barium in platinum at 750 K | r²SCAN | minimum segregation energy: -4.29 eV | excess volume per solute atom: 15.9 Å³